First-principles data

Cu in an interstitial position in alpha-stannous oxide was studied in DFT-HSE06, where its nearest-neighbour Cu–Sn distance, charge state +1 equals 2.46 Å.